{"compound": "SiF(ads) on Si-terminated t-WSi₂(112) (O precoverage = 12.9 nm⁻²)", "system": "simulation cell of 1.24 nm² in the surface plane", "method": "rev-vdW-DF2", "remark": "this method missed its lab check on clean surfaces; the surface itself rearranges; the layer rearranges into a higher form than its reference, and a lower one may exist; may include a further rebuilding of the surface", "formation energy taking HF(g), SiH₄(g) and H₂(g) as reference states [eV]": -0.25, "change in adsorbate binding energy from the clean surface (positive = weakened, negative = strengthened) [eV]": 1.04}
{"compound": "OCCH₂CO* on Ir(100)", "method": "RPBE//rev-vdW-DF2", "remark": "the same calculation in rev-vdW-DF2 missed its lab check", "formation energy taking H₂O(g), CH₄(g) and H₂(g) as reference states [eV]": 4.65}
{"compound": "O* on Si-terminated TaSi₂(10-12) pre-covered with 11.8 O nm⁻²", "system": "simulation cell of 1.53 nm² in the surface plane", "method": "optB88-vdW//rev-vdW-DF2", "remark": "the same calculation in rev-vdW-DF2 missed its lab check on clean surfaces; the surface itself rearranges; the layer rearranges into a lower form than its reference; the layer has a lower arrangement that the search missed", "formation energy relative to H₂O(g) and H₂(g) [eV]": -1.75, "change in adsorbate binding energy from the clean surface (positive = weakened, negative = strengthened) [eV]": -0.10}
{"compound": "vacant O site near the interface of orthorhombic-phase HfO₂(100) on amorphous Al₂O₃", "system": "4.6 Å into the orthorhombic HfO2 from interface 2, at a site bonded to 3 Hf, Fermi level at the VBM of orthorhombic HfO2, against O2 molecules", "method": "HISS", "remark": "one site in one model; not checked against measurements", "E_form(q = +2) [eV]": -1.95, "E_form(q = +1) [eV]": 2.26, "E_form(q = 0) [eV]": 7.03, "E_form(q = -1) [eV]": 13.28, "E_form(q = -2) [eV]": 19.19}
{"compound": "Ni(CH2CHCH2)Cp adsorbed on Ni-terminated δ-Ni2Si(100) (axes b < a < c) precovered with 5.7 CH3 per nm²", "system": "simulation cell of 1.05 nm² in the surface plane", "method": "RPBE//rev-vdW-DF2", "remark": "the same calculation in rev-vdW-DF2 missed its lab check on clean surfaces", "ΔEf (ref. gaseous Ni(C3H5)(C5H5)) [eV]": 0.66}
{"compound": "oxygen interstitial (O_i) in a-In-Ga-Zn-O with In:Ga:Zn = 2:1:3", "system": "at a site where it rests at charge 0 as a peroxide ion, with O bonded to Zn at 2.01 Å, Ga at 2.13 Å, Zn at 2.39 Å, and O bonded to Zn at 1.98 Å, Zn at 2.09 Å, In at 2.50 Å, Fermi level at the conduction band minimum, against ½O2", "method": "DD-PBE0", "remark": "a learned potential made the glass; not checked against measurements, and a related check on crystals missed; a single hole may be bound too weakly; one site in one model", "E_form, charge state -1 [eV]": 0.17}
{"compound": "Al(CH₂CHCH₂)(N(CH₃)₂) adsorbate on the Al-terminated (100) surface of NiAl", "method": "r2SCAN+rVV10//rev-vdW-DF2", "remark": "the same calculation in rev-vdW-DF2 missed its lab check", "formation energy ΔEf with respect to solid aluminum and gaseous CH₄, NH₃ and H₂ [eV]": 2.53}
{"compound": "interstitial H in non-crystalline Sn-Zn oxide of metal ratio Sn:Zn = 1:2", "system": "site-averaged, EF at the CBM, relative to ½H₂", "method": "HSE06 (relaxed in HSE06)", "remark": "a learned potential made the glass; not checked against measurements; some of its traps are shallow in r2SCAN, and may ionise in a larger cell", "E_form, charge state -1 [eV]": 0.28, "defect formation energy ΔEf(q = -1) with q = -1 limited to hydride geometries [eV]": 0.97}
{"compound": "interstitial chlorine in amorphous Ga₂O₃", "system": "at a site where it rests at charge -1 as a chloride ion, with Cl bonded to Ga at 2.63 Å, Fermi level at the conduction band minimum, against ½Cl2", "method": "hybrid DFT (HSE06)", "remark": "a learned potential made the glass; not checked against measurements; one site in one model", "E_form, charge state -1 [eV]": -0.69}
{"compound": "atomic O adsorbed on Rh(111) precovered with 3.0 PF3 per nm²", "system": "1.01 nm² cell", "method": "RPBE//rev-vdW-DF2", "remark": "the same calculation in rev-vdW-DF2 missed its lab check on clean surfaces", "formation energy relative to H₂O(g) and H₂(g) [eV]": 0.70, "change in adsorbate binding energy from the clean surface (positive = weakened, negative = strengthened) [eV]": 0.09}
{"compound": "O vacancy near the interface of amorphous HfO₂ on single-layer WSe₂", "system": "depth 2.5 Å in a-HfO₂ from interface 1, 3-fold Hf-coordinated site, EF = EV(1L-WSe₂), O₂ molecule as reference", "method": "HISS", "remark": "one site in one model; not checked against measurements", "E_form(q = +1) [eV]": 4.98, "E_form(q = 0) [eV]": 6.62}
{"compound": "C_i near the Al₂O₃/4H-SiC(0001) interface", "system": "1.7 Å into the amorphous Al2O3 from interface 2, the C face, (000-1), of 4H-SiC against Al2O3, bonded to 1 Al + 2 O at charge 0, bonded to 2 Al + 1 O at charge -4, Fermi level at the VBM of 4H-SiC, against graphite", "method": "DFT (r2SCAN)", "remark": "one site in one model; includes a wider rearrangement of the stack; involves a charge that breaks a bond of the interface's own; the defect moves or rebonds away from this site; not converged with the cell's size; not checked against measurements", "E_form(q = -2) [eV]": 3.72, "E_form(q = -3) [eV]": 6.10, "E_form(q = -4) [eV]": 8.31}